## Ba3Ni6V2O8(AsO4)4 in P1
r2SCAN+U results
average volume per atom: 12.8 A^3/atom

## V7N9 in P63/mcm, spin polarisation off
DFT-r2SCAN results
average volume per atom: 9.2 A^3/atom

## BaSrZnTeO6 in P4/nmm
r2SCAN+rVV10 results
ΔH_f: -2.30 eV atom⁻¹

## Ta12N12H in P-6m2, spin polarisation off
DFT-r2SCAN results
density ρ: 14.89 g/cc
cohesive energy E_c: 7.45 eV atom⁻¹
DOS(E_F): 0.074 per eV per atom